Computed values

When SrBe2B [C2/m] is calculated with r2SCAN+rVV10, the heat of formation is 0.12 eV atom⁻¹. When ScZr4Pd5Pt10 [P4/mmm] is calculated with revTPSS, the crystallographic density D_x is 15.20 g/cc and the N(E_F) is 0.12 per eV per atom. We ran HSE06 on CaCo2O4 [Fd-3m] and found that its calculated minimum direct band gap is 4.29 eV. We ran r2SCAN+rVV10, with independent particles on Li4CuAgSb2 [Pmma] and found that its extinction coefficient k of the film at 365 nm is 2.30 and its n (film, λ = 365 nm) is 3.23. When YbYHf2Si8C3N11 [P1] is calculated with r²SCAN, the calculated bandgap is 0.56 eV. When the (11-3) surface of Pd7Au2O10 [P-1] is calculated with r²SCAN, the work function Φ is 6.04 eV. We ran r2SCAN+rVV10 on InSbSe [Pnma] and found that its crystallographic density D_x is 5.92 g/cc, its energy above the convex hull of competing phases is -20 meV atom⁻¹ and its cohesive energy is 3.17 eV atom⁻¹. We ran Boltzmann equation in r2SCAN+rVV10 on ordered Mg0.75Hg0.25Te [P-4m2] (temperature: 300) and found that its lattice thermal conductivity (κ_xx + κ_yy + κ_zz)/3 at 300 K (r2SCAN, BTE) is 1.69 W/(m K), its smallest principal value of the lattice thermal conductivity tensor at 300 K from the Boltzmann transport equation with r²SCAN is 0.91 W/(m K), its lattice thermal conductivity anisotropy ratio κ_max/κ_min at 300 K (BTE, r2SCAN) is 2.28, its mean fractional phonon linewidth ⟨Γ/ω⟩ at T = 300 K from vdW-corrected r²SCAN is 2.9 % and its coherence fraction κ_C/(κ_P + κ_C) at 300 K from r2SCAN BTE calculations is 3.84 %. We ran r2SCAN+rVV10 on MgSb2 [P43212] and found that its heat of formation is -0.17 eV atom⁻¹. When WMo2Tc3Al [P4/mmm] is calculated with r²SCAN, the mean atomic volume is 14.9 Å³/atom. When RbHf6(CN2)2F21 [C2/m] is calculated with r2SCANh, the calculated bandgap is 4.72 eV. When Ga3O4 (20-1) [C2/m] is calculated with r²SCAN, the IP is 7.90 eV.